Task: estimate the r2SCAN result for the (20-1) surface of Na5Pd2Tl5 in C2/m (another cut).
Answer: surface energy σ 0.37 J m⁻²

Q: What does r2SCAN+U give for the (100) surface of NiTeO3 in Pnma?
A: The surface energy σ is 0.58 J m⁻².

Q: What does r2SCAN give for the (201) surface of BaZn in Pnma?
A: The surface energy σ is 0.50 J m⁻².

Task: estimate the r2SCAN result for the (11-20) surface plane of BaGaGe in P6_3/mmc, hexagonal.
Answer: surface energy σ 0.69 J m⁻²

Q: What does r2SCAN give for the (100) surface plane of Hg2SnSiP4 in I-4, tetragonal?
A: The surface energy σ is 0.69 J m⁻².

Q: What does r2SCAN give for the (221) surface plane of A15 Zr3Sn in Pm-3n, cubic?
A: The surface energy σ is 1.61 J m⁻².

Q: What does r2SCAN give for the (103) surface plane of Y3HgS in Pnma, orthorhombic?
A: The surface energy σ is 1.07 J m⁻².

Q: What does r2SCAN+rVV10 give for the (100) surface plane of Ga2Si2O7 in C2/c, monoclinic?
A: The surface energy σ is 1.07 J m⁻².

Task: estimate the r2SCAN result for the (11-20) surface plane of Fe3GaSi2 in P6/mmm, hexagonal.
Answer: surface energy σ 2.11 J m⁻²

Task: estimate the r2SCAN result for the (100) surface of Ca3Nb2O8 in I41/a.
Answer: surface energy σ 0.85 J m⁻²

Q: What does r2SCAN give for the (10-17) surface plane of ScInO3 in R-3, rhombohedral?
A: The surface energy σ is 1.47 J m⁻².

Q: What does r2SCAN give for the (01-15) surface plane of Hf5Al2C3 in R-3m, rhombohedral?
A: The surface energy σ is 2.18 J m⁻².

Q: What does r2SCAN give for the (103) surface plane of ordered AlSb0.5As0.5 in I-42d, tetragonal?
A: The surface energy σ is 0.88 J m⁻².

Q: What does r2SCAN give for the (310) surface plane of MgTi4N5 in I4/m, tetragonal?
A: The surface energy σ is 1.45 J m⁻².

Q: What does r2SCAN give for the (30-1) surface of Ti5Ru in C2/m?
A: The surface energy σ is 2.21 J m⁻².

Task: estimate the r2SCAN result for the (10-3) surface of Sc6TeSe2 in P21/c.
Answer: surface energy σ 0.83 J m⁻²

Task: estimate the r2SCAN result for the (112) surface plane of SrTe2 in I4/mcm, tetragonal.
Answer: surface energy σ 0.40 J m⁻²

Q: What does PBEsol give for the (21-30) surface plane of LaPd5 in P6/mmm, hexagonal?
A: The surface energy σ is 1.59 J m⁻².

Q: What does r2SCAN give for the (001) surface plane of RbTl3O5 in Pnma, orthorhombic?
A: The surface energy σ is 0.65 J m⁻².

Task: estimate the r2SCAN result for the (321) surface plane of Ca3Cu4Zn4 in I-43m, cubic.
Answer: surface energy σ 1.06 J m⁻²

Task: estimate the r2SCAN result for the (10-14) surface of LiAl2NbO6 in R3.
Answer: surface energy σ 1.24 J m⁻²

Q: What does r2SCAN give for the (113) surface plane of RuCu2Al7 in P4/mnc, tetragonal?
A: The surface energy σ is 1.49 J m⁻².

Task: estimate the r2SCAN result for the (112) surface plane of Sr3Ga8 in Immm, orthorhombic.
Answer: surface energy σ 0.88 J m⁻²

Q: What does r2SCAN give for the (101) surface of Cs4BaI5 in I4/m?
A: The surface energy σ is 0.11 J m⁻².